First-principles data

crystal & system & method & remark & result \\
\hline
gaseous WH2(O)Cl2 & - & ωB97X-D3(BJ) & - & total dipole moment 0.75 D \\
gaseous Rh(chd)I & chd: 1,3-cyclohexadiene & ωB97X-D3(BJ) & - & total dipole moment 5.91 D \\
gaseous Ru(Si(OH)3)2(cymene) & cymene: p-cymene & ωB97X-D3(BJ) & - & total dipole moment 2.31 D \\
gaseous Yb(C11H21Si2)3 (C11H21Si2 has SMILES C[Si](C)(C)c1cc[c-]([Si](C)(C)C)c1) & from the crystal with space group P21/c, 4 formula units per primitive cell & rev-vdW-DF2 & - & permanent dipole moment 0.04 D; average ytterbium–carbon bond length 2.663 Å \\
gaseous CHCCHCCO & - & PBE0-D3(BJ) & - & total dipole moment 2.83 D; orbital energy of the HOMO, ε_HOMO -7.06 eV; theoretical HOMO-LUMO gap 3.88 eV; E_ZPE 125.5 kJ/mol; S° at 298 K 319 J/(mol K) \\
gaseous Ca(C5Me5)2(C4H10O) (C4H10O has SMILES CCOCC) & from the crystal with space group P212121, 4 formula units per primitive cell, hypothetical packing copied from the Sr analogue, an ordered model of a disordered crystal & rev-vdW-DF2 & - & permanent dipole moment 4.92 D; average calcium–oxygen bond length 2.470 Å; average calcium–carbon bond length 2.671 Å \\
gaseous Rh(C8H13O3)3 (C8H13O3 has SMILES CC([O-])=CC(=O)OC(C)(C)C) & from the crystal with space group P21/c, 4 formula units per primitive cell, hypothetical packing copied from the Fe analogue & rev-vdW-DF2 & - & permanent dipole moment 3.43 D; average rhodium–oxygen bond length 2.006 Å \\
gaseous W(HCOO)(OH)F4 & - & ωB97X-D3(BJ) & a species has a lower isomer & total dipole moment 3.07 D \\
gaseous GaMe2(iPr-amd) & name: (N,N'-diisopropylacetamidinato)dimethylgallium & ωB97M-V without VV10//ωB97X-D3(BJ) & - & permanent dipole moment 3.00 D \\
gaseous RhH(CH2CHCH2)Br(CO) & - & ωB97X-D3(BJ) & - & total dipole moment 5.61 D \\
gaseous Ti2(C8H14NO2)2(OiPr)6 (C8H14NO2 has SMILES COCCN=C(C)C=C(C)[O-]) & from the crystal with space group P-1, 1 formula unit per primitive cell, hypothetical packing copied from the Zr analogue & rev-vdW-DF2 & - & permanent dipole moment 0.49 D; lowest harmonic vibrational wavenumber 13 cm^-1; average titanium–oxygen bond length 1.963 Å; average titanium–nitrogen bond length 2.269 Å; average bridged Ti–Ti distance 3.330 Å \\
gaseous Ti(C5H4tBu)2Cl2 & derived from the crystal (space group P212121, 4 formula units per primitive cell) & rev-vdW-DF2 & - & permanent dipole moment 4.60 D; lowest harmonic vibrational wavenumber 36 cm^-1; average titanium–chlorine bond length 2.330 Å; average titanium–carbon bond length 2.421 Å \\
gaseous La(OAc)3 & name: tris(acetato)lanthanum & ωB97M-V without VV10//ωB97X-D3(BJ) & - & permanent dipole moment 0.12 D \\
gaseous Pt(NH2)4F2 & - & ωB97X-D3(BJ) & spin-contaminated & total dipole moment 3.27 D \\
gaseous Ti(N(CH3)2)3(OOH) & - & ωB97X-D3(BJ) & - & total dipole moment 2.09 D \\
gaseous Hg(C12H28NP2Se2)2 (C12H28NP2Se2 has SMILES CC(C)P(=[Se])(N=P([Se-])(C(C)C)C(C)C)C(C)C) & from the crystal with space group P-1, 2 formula units per primitive cell & rev-vdW-DF2 & - & permanent dipole moment 0.00 D; average mercury–selenium bond length 2.694 Å \\
gaseous WH((CH3)3CNH)((CH3)3CN)(N(CH3)2)2 & - & ωB97X-D3(BJ) & - & total dipole moment 1.18 D \\
gaseous Ta(CH3S)Cl4 & - & ωB97X-D3(BJ) & - & total dipole moment 2.20 D \\
isolated Ta⁰–Hg⁰ atom pair & most stable electronic state found, plus sign indicates excess positive charge on the Hg side & scalar-relativistic r2SCAN & - & net electric dipole at a pair distance of 0.45 Å -1.91 D; net electric dipole at a pair distance of 0.5 Å -2.29 D; net electric dipole at a pair distance of 0.6 Å -3.65 D; net electric dipole at a pair distance of 0.7 Å -6.11 D; net electric dipole at a pair distance of 0.8 Å -0.61 D; net electric dipole at a pair distance of 0.9 Å -0.40 D \\
gaseous Fe(C13H19)2 (C13H19 has SMILES C=C(C)[CH-]C1=CCC2CC1C2(C)C) & from the crystal with space group P21, 2 formula units per primitive cell & rev-vdW-DF2 & - & permanent dipole moment 0.34 D; average iron–carbon bond length 2.098 Å \\
gaseous NbF4(OiPr) & name: tetrafluoro(isopropoxo)niobium & ωB97M-V without VV10//ωB97X-D3(BJ) & - & permanent dipole moment 4.57 D \\
gaseous Sr2(iPr-guan)4 & from the crystal with space group P-1, 2 formula units per primitive cell & rev-vdW-DF2 & - & permanent dipole moment 1.50 D; average strontium–nitrogen bond length 2.647 Å; average strontium–carbon bond length 3.135 Å; average bridged Sr–Sr distance 3.556 Å \\
gaseous Ag4(C10H17N2)4 (C10H17N2 has SMILES CC1(C)CC2CC(C)(C)[N-]C2=N1) & from the crystal with space group Fddd, 2 formula units per primitive cell, an ordered model of a disordered crystal & rev-vdW-DF2 & - & permanent dipole moment 0.02 D; lowest harmonic vibrational wavenumber 24 cm^-1; average silver–nitrogen bond length 2.065 Å; mean Ag-Ag bond length 3.013 Å \\
gaseous Fe2(CO)6(Se2) & from the crystal with space group P-1, 2 formula units per primitive cell & rev-vdW-DF2 & - & permanent dipole moment 2.84 D; lowest harmonic vibrational wavenumber 20 cm^-1; average iron–carbon bond length 1.765 Å; average iron–selenium bond length 2.378 Å; average bridged Fe–Fe distance 2.575 Å \\
gaseous IrHCl3I & - & ωB97X-D3(BJ) & - & total dipole moment 3.30 D \\
gaseous CrO(SiH2ClO)Cl3 & - & ωB97X-D3(BJ) & - & total dipole moment 3.18 D \\